Computed values

We ran PET-OMat-S (machine-learned potential) on Mn2ZrSe4 in P-1 and found that its volume per atom is 22 Å³ per atom.
We ran r2SCAN on a neutral Ga vacancy in Zr4GaC2 in Cmcm (42-atom cell) and found that its density of states N(E) averaged over approximately EF ± 0.4 eV is 0.531 states/eV per atom.
We ran PBEsol on the (001) surface of K2MoO2S2 in C2/c (8.2 Å film) and found that its surface formation energy is 0.1 J m-2.
When Ba2NH in R3m is calculated with B3LYP, the computed largest gap near EF is 2.785 eV and the computed energy gap between occupied and unoccupied states is 2.785 eV.
When the (10-10) facet of Ti3Cu4Si2 in No. 189 (thickness t = 10.5 Å) is calculated with HISS, the density of states N(E) averaged over approximately EF ± 0.2 eV is 0.350 states/eV per atom.
When the (100) facet of CdZn2Te3 in No. 36 (thickness t = 19.7 Å) is calculated with PET-OMat-S (machine-learned potential), the surface formation energy is 0.2 J m-2.
When the Ta(W) defect (site 1 of 2) in W2Ru3Ir3 in No. 187 (1 out of 6) is calculated with HISS, the density of states N(E) averaged over approximately EF ± 0.4 eV is 0.287 states/eV per atom.
When the neutral Vac(Ni) defect (12-fold site) in CeNi9Si2 in No. 141 (24-atom cell, μi = μi(pure element)) is calculated with SevenNet-0 (machine-learned potential), the E_f is 1.2 eV.
We ran HSE12s on TaNb14Rh in No. 123 and found that its density of states N(E) averaged over approximately EF ± 0.4 eV is 1.003 states/eV per atom.
We ran HSE06 on Zr3O in P6322 (remark: doubtful: it includes the strain energy of another functional's geometry) and found that its formation enthalpy is -1.5 eV atom⁻¹.
When the Ta(Ti) defect (next to 6 V) in Ti5V7 in No. 164 (1 out of 15) is calculated with HSE06, the density of states N(E) averaged over approximately EF ± 0.4 eV is 1.401 states/eV per atom.
We ran r2SCAN on ZrVSb in I4/mmm and found that its unit-cell parameter a is 4.028 angstrom, its c-axis lattice parameter is 14.43 angstrom, its ρ_calc is 7.488 g/cm3, its average distance from each atom to its closest neighbor is 2.801 angstrom and its smallest interatomic separation is 2.756 angstrom.
We ran LDA on the (110) facet of Zr5MoRh4 in No. 123 (thickness t = 9.3 Å) (remark: doubtful: it includes the strain energy of another functional's geometry) and found that its surface formation energy is 1.9 J m-2.
When BaCoGe in No. 129 is calculated with PBEsol, the unit-cell parameter a is 3.990 angstrom, the c-axis lattice parameter is 9.732 angstrom, the ρ_calc is 5.764 g/cm3, the average distance from each atom to its closest neighbor is 2.636 angstrom and the average distance between Ge and its 4 nearest neighbours is 2.322 angstrom.
When Cd2B2O5 in No. 2 is calculated with RS-DDH, the computed largest gap near EF is 5.604 eV and the computed energy gap between occupied and unoccupied states is 5.604 eV.
We ran LDA+SOC on Ni5Si in No. 65 and found that its computed E_gap is 0.0 eV.
When BaCu2Al in No. 194 is calculated with PBEsol, the density of states N(E) averaged over approximately EF ± 0.2 eV is 0.556 states/eV per atom, the Voigt–Reuss–Hill shear modulus is 20.86 GPa, the VRH-averaged elastic modulus E is 55.48 GPa, the elastic stiffness c11 is 119.2 GPa, the elastic stiffness c12 is 48.99 GPa and the elastic stiffness c13 is 23.51 GPa.
When La4AsPSe2 in No. 5 is calculated with HISS (remark: doubtful: it includes the strain energy of another functional's geometry), the mixing enthalpy with respect to C2/c La2AsSe and C2/c La2PSe is 1.917 meV/atom.
When CoCuCrS4 in No. 16 is calculated with rVV10, the ρ_calc is 3.569 g/cm3, the average distance from each atom to its closest neighbor is 2.189 angstrom, the unit-cell parameter a is 5.115 angstrom, the unit cell dimension b is 5.230 angstrom, the c-axis lattice parameter is 5.265 angstrom and the average distance between Cu and its 4 nearest neighbours is 2.304 angstrom.
When the (100) surface of Ni3Cu4 in C2/m (8.2 Å film) is calculated with BEEF-vdW, the density of states N(E) averaged over approximately EF ± 0.2 eV is 0.942 states/eV per atom.
When the W(Mo) defect in HfMoSi in No. 157 (1 out of 9) is calculated with MS-PBEl, the density of states N(E) averaged over approximately EF ± 0.4 eV is 0.838 states/eV per atom.
When Sr3Al2Ge2 in No. 71 is calculated with r2SCAN+rVV10 (remark: doubtful: it includes the strain energy of another functional's geometry), the formation enthalpy is -0.6 eV atom⁻¹.
When the neutral Se(Te) defect (site 1 of 3) in ordered Sn0.25Ge0.75Se0.25Te0.75 in No. 6 (supercell of 32 atoms) is calculated with HSE06, the computed largest gap near EF is 0.597 eV and the computed energy gap between occupied and unoccupied states is 0.597 eV.
We ran HSE06 on ordered In0.2Al0.8As0.8Sb0.2 in No. 8 and found that its volume per atom is 25 Å³ per atom.